Crystal  System  Theory  Remark  Binding energy of the Ru 3d5/2 photoemission line (zero at the Fermi level, calibrated using one measured line) [eV]  Ru 3d5/2 BE shift from the substrate signal [eV]
pristine Ru(0001)  surface Ru atom (bonded to 9 Ru, and to Cl of the adsorbate; level with the adsorbate-free surface's top heavy atom; one of 3 alike) beside reacted AlMe2Cl (split into CH3Al (on Ru), CH3 (on Ru) and Cl (on Ru)), adsorption density 0.99 nm⁻²  RPBE ΔSCF on r2SCAN+rVV10 geometries  its lab check passed, but had no case like this; other products may be lower  279.76  -0.23